Calculations on MgZnO2 in Pm with DFT-PBEsol yield a shortest interatomic distance involving Zn of 1.965 Å.